First-principles data

P-4m2 InGaP2(112) [zincblende (110)] covered by I-42d AgInS2(110), lattice match 2 by r²SCAN+rVV10 (remark: not checked against measurements) -> barrier height for holes going from AgInS2 to InGaP2 -0.27 eV, barrier height for electrons going from InGaP2 to AgInS2 -0.86 eV
Pnma Sb2Se3(100) covered by I4mm Pb2ZrTiO6(110) [perovskite (100)] by r²SCAN+rVV10 with HSE06 band edges -> barrier height for holes going from Pb2ZrTiO6 to Sb2Se3 -0.48 eV
P-4m2 CdZnTe2(100) [zincblende (110)] covered by R-3c TeO3(11-20) by r²SCAN+rVV10 with HSE06 band edges -> barrier height for holes going from TeO3 to CdZnTe2 -2.34 eV, barrier height for electrons going from CdZnTe2 to TeO3 -0.73 eV
P4_2/mnm MgF2(101) covered by R3m InSe(0001) by r²SCAN+rVV10 with HSE06 band edges -> barrier height for holes going from InSe to MgF2 4.61 eV, barrier height for electrons going from MgF2 to InSe -3.89 eV
F-43m GaAs(110) on P-4m2 Ga2AsP(100) [zincblende (110)] by HSE06 (remark: not checked against measurements) -> barrier height for holes going from GaAs to Ga2AsP 0.22 eV, barrier height for electrons going from Ga2AsP to GaAs -0.21 eV
R-3m CuCrO2(1-102) covered by C2/c Li3TaO4(001) by r²SCAN+rVV10 with HSE06 band edges -> barrier height for holes going from Li3TaO4 to CuCrO2 -2.22 eV, barrier height for electrons going from CuCrO2 to Li3TaO4 0.67 eV
P-4m2 Ga2AsP(100) [zincblende (110)] on F-43m InSb(110) by r²SCAN+rVV10 with HSE06 band edges -> barrier height for holes going from Ga2AsP to InSb -0.50 eV, barrier height for electrons going from InSb to Ga2AsP 1.17 eV
Pnma SrCaSn(100) covered by P-3m1 CaZn2P2(0001) by r²SCAN+rVV10 with HSE06 band edges -> barrier height for holes going from CaZn2P2 to SrCaSn -0.24 eV, barrier height for electrons going from SrCaSn to CaZn2P2 0.63 eV
P-4m2 InGaP2(112) [zincblende (110)] covered by F-43m AlP(110) by r²SCAN+rVV10 with dielectric-dependent hybrid r²SCAN band edges (remark: not checked against measurements) -> barrier height for holes going from AlP to InGaP2 -0.89 eV, barrier height for electrons going from InGaP2 to AlP -0.24 eV
P-1 Nb2Se9(010) covered by P6_3/mmc MoS2(0001) by r²SCAN+rVV10 with HSE06 band edges -> barrier height for holes going from MoS2 to Nb2Se9 0.23 eV, barrier height for electrons going from Nb2Se9 to MoS2 0.18 eV
I-42d ZnSnP2(110) covered by I-42d ZnSnAs2(110) by r²SCAN+rVV10 with HSE06 band edges (remark: not checked against measurements) -> barrier height for holes going from ZnSnAs2 to ZnSnP2 0.47 eV, barrier height for electrons going from ZnSnP2 to ZnSnAs2 -0.61 eV
R-3m RbNdS2(10-14) covered by P-3m1 HfSe2(0001) by r²SCAN+rVV10 with HSE06 band edges (remark: 4f levels left out) -> barrier height for holes going from HfSe2 to RbNdS2 -0.33 eV, barrier height for electrons going from RbNdS2 to HfSe2 -2.41 eV
F-43m GaAs(100) covered by I-42d ZnSiAs2(100), lattice match 2 by r²SCAN+rVV10 (remark: not checked against measurements) -> barrier height for holes going from ZnSiAs2 to GaAs -0.10 eV, barrier height for electrons going from GaAs to ZnSiAs2 0.30 eV
Fm-3m ZrO2(110) covered by Cmcm InPO4(011) by r²SCAN+rVV10 with HSE06 band edges -> barrier height for holes going from InPO4 to ZrO2 -0.48 eV, barrier height for electrons going from ZrO2 to InPO4 -0.94 eV
Fd-3m ZnGa2O4(100) on Cmme Pb2OClF(010) by r²SCAN+rVV10 with HSE06 band edges -> barrier height for holes going from ZnGa2O4 to Pb2OClF -2.29 eV, barrier height for electrons going from Pb2OClF to ZnGa2O4 -1.21 eV
P-4m2 InGaAs2(001) [zincblende (100)] covered by I-42d CdSnAs2(100), lattice match 4 by r²SCAN+rVV10 (remark: not checked against measurements) -> barrier height for holes going from CdSnAs2 to InGaAs2 -0.05 eV, barrier height for electrons going from InGaAs2 to CdSnAs2 -0.29 eV
Immm K2PtS2(001) covered by P4_2/mnm RuIn3(100) by r²SCAN+rVV10 with HSE06 band edges -> barrier height for holes going from RuIn3 to K2PtS2 1.31 eV, barrier height for electrons going from K2PtS2 to RuIn3 -0.54 eV
P4_2/nmc HfO2(001) covered by P2_1/c La2SiO5(100) by r²SCAN+rVV10 with HSE06 band edges -> barrier height for holes going from La2SiO5 to HfO2 1.03 eV, barrier height for electrons going from HfO2 to La2SiO5 0.97 eV
Fm-3m AgBr(100) covered by I-42d CuAlTe2(110) by r²SCAN+rVV10 with HSE06 band edges -> barrier height for holes going from CuAlTe2 to AgBr 1.40 eV, barrier height for electrons going from AgBr to CuAlTe2 1.56 eV
P4/mbm RbAlF4(001) on P63mc MgTe(10-10) by r²SCAN+rVV10 with HSE06 band edges -> barrier height for holes going from RbAlF4 to MgTe -1.09 eV, barrier height for electrons going from MgTe to RbAlF4 5.46 eV
R-3c Al2O3(01-12) covered by Pmc2_1 AlGaN2(010) [wurtzite (10-10)] by r²SCAN+rVV10 with HSE06 band edges -> barrier height for holes going from AlGaN2 to Al2O3 1.38 eV, barrier height for electrons going from Al2O3 to AlGaN2 -2.43 eV
Cmme Pb2OClF(010) on Pnma Sb2S3(100) by r²SCAN+rVV10 with HSE06 band edges -> barrier height for holes going from Pb2OClF to Sb2S3 -1.38 eV, barrier height for electrons going from Sb2S3 to Pb2OClF 0.17 eV
P63/mmc MoTe2(0001) on Fm-3m PbSe(100) by r²SCAN+rVV10 with HSE06 band edges -> barrier height for holes going from MoTe2 to PbSe -0.63 eV
P4/nmm WO3(001) covered by Pnma Sr2Ge(001) by r²SCAN+rVV10 with HSE06 band edges -> barrier height for holes going from Sr2Ge to WO3 2.07 eV, barrier height for electrons going from WO3 to Sr2Ge 1.19 eV